Calculated properties

compound & symmetry & method & bulk modulus [GPa] & experiment \\
\hline
PbSi$_{3}$C$_{4}$ & P3m1 & DFT (PBEsol) & 180 & - \\
trigonal Te & P3121 & DFT-LDA & 42 & bulk modulus = 24 GPa \\
rock-salt tin arsenide & Fm$\bar{3}$m & r2SCAN meta-GGA & 73 & - \\
t-hafnium oxide & - & PET-OMat-S+D3(BJ) (machine-learned potential) & 186 & HfO2 (PbCl2 type, Pnma): bulk modulus = 340 GPa \\
NiCr$_{3}$C$_{4}$ & Pmmm & PET-OMat-S (machine-learned potential) & 283 & - \\
ruthenium & Fm$\bar{3}$m & r2SCAN meta-GGA & 334 & Ru (P63/mmc): bulk modulus = 320.8 GPa (298 K, isothermal) \\
germanium monosulfide & R3m & DFT (PBEsol) & 51 & GeS (alpha-SnS type, Pnma): bulk modulus = 40.7 GPa \\
InTl$_{2}$GaSe$_{4}$ & P2/m & PET-OMat-S (machine-learned potential) & 41 & - \\